At the HISS level, aluminum on the gallium site near the interface of a-Al₂O₃ on a-InGa₃Zn₂O₈ (1.1 Å into the amorphous InGa3Zn2O8 from interface 1, at a site bonded to 4 O) (remark: one site in one model; shallow levels aren't counted; includes a wider rearrangement of the stack) shows a Fermi-level-independent charge state in the band gap of amorphous InGa₃Zn₂O₈ of 0.00 e.